Simulation summary

| formula | case | method | remark | result |
|---|---|---|---|---|
| M-phase (P21/c) Hf0.5Zr0.5O2 (011) film with 8 layers of metal ions and vacuum on both sides | layered Hf/Zr ordering, 3 adsorbed HF per face, 38 Å² surface cell | one-shot HSE06 on r2SCAN+rVV10 orbitals and geometries | not checked against measurements; sensitive to the arrangement of H; the k-mesh can miss a band edge | depth of the valence band maximum below the higher of the two surface vacuum levels 8.67 eV; ionization potential (IP) at the face with the lower vacuum level 8.61 eV; electron affinity of the surface with the higher vacuum level 2.99 eV; electron affinity of the surface with the lower vacuum level 2.93 eV; computed energy band gap (counting any surface states) 5.68 eV |
| freestanding HfO2 membrane with (112) faces and 8 cation layers, derived from the tetragonal P42/nmc polymorph | orientation given for a 3.6 × 3.6 × 5.2 Å bulk cell, top and bottom each with 3 × (O exchanged for 2 F) per 36 Å² | r2SCAN+rVV10 | not checked against measurements; it may have no barrier to the lower form; only metastable; the k-mesh can miss a band edge | depth of the valence band maximum below the higher of the two surface vacuum levels 9.99 eV; ionization potential (IP) at the face with the lower vacuum level 9.94 eV; electron affinity of the surface with the higher vacuum level 4.96 eV; electron affinity of the surface with the lower vacuum level 4.91 eV |
| a free-standing (100) film of 6 cation layers cut from cubic (Fm-3m) ZrO2 | with 1 H2O taken up on each face per 26 Å² cell | one-shot HSE06 on r2SCAN+rVV10 orbitals and geometries | not checked against measurements; the film left that phase as it relaxed, and what it became depends on the search; sensitive to the arrangement of H; the k-mesh can miss a band edge | two-surface average ionization energy (IE) 7.61 eV; mean of the top- and bottom-surface EAs 2.11 eV; computed energy band gap (counting any surface states) 5.50 eV |